According to one-shot HSE06 on r2SCAN+rVV10 orbitals and geometries, an isolated slab of 8 cation layers cleaved from bulk Fm-3m fluorite CeO2 parallel to (110) (with 2 HCl taken up on each face per 42 Å² cell) (remark: not checked against measurements; sensitive to the arrangement of H; one-shot gaps come out too wide in this compound; the k-mesh can miss a band edge) has an E_vac − E_CBM(bulk) at the surface with the higher vacuum level of 3.91 eV and an E_vac − E_CBM(bulk) at the face with the lower vacuum level of 3.71 eV. At the HSE06 on r2SCAN+rVV10 geometries level, a free-standing (011) film of 8 cation layers cut from polar orthorhombic (Pca21) Hf0.5Zr0.5O2 (polar axis c, Hf and Zr in alternate planes, bare) (remark: not checked against measurements; it may have no barrier to the lower form; only metastable; the k-mesh can miss a band edge) shows a depth of the bulk conduction band minimum below the vacuum level of the positive polar face of 0.30 eV and a bulk-referenced electron affinity (negative polarization face) of 2.16 eV. At the one-shot HSE06 on r2SCAN+rVV10 orbitals and geometries level, free-standing TiO2 in the rutile structure (P42/mnm, (001) slab, thickness = 10 cation layers) (2×2 cell, with 4 × (O replaced by 2 F) on each face per 84 Å² cell) (remark: not checked against measurements; one-shot gaps come out too wide in this compound; the k-mesh can miss a band edge) shows a mean electron affinity of the two faces of 5.35 eV and a theoretical energy band gap (counting any surface states) of 4.09 eV. At the r2SCAN+rVV10 level, a free-standing (0001) film of 3 cation layers cut from wurtzite (P63mc) GaN (2×2 cell, with 3 × (OH⁻ added on the positive face and H⁺ added on the negative face) per 35 Å² cell) (remark: not checked against measurements; sensitive to the arrangement of H; the k-mesh can miss a band edge) shows a depth of the bulk conduction band minimum below the vacuum level of the positive polar face of 2.66 eV.